First-principles data

Compound  Symmetry  Method  Remark  Result
tetragonal Ru5Sc4Y  P4/mmm  PBEsol  doubtful  electronic DOS in a window of about ±0.2 eV centered on the Fermi energy 0.981 states/eV per atom
monoclinic Pb2FeMn3F12  C2  HSE06  doubtful: the k-points may have missed a band edge, or a crossing of bands  calculated band gap 3.48 eV